Crystal, Symmetry, Theory, Calculated lowest direct bandgap [eV]
GePS, C2, hybrid DFT (HSE06), 2.72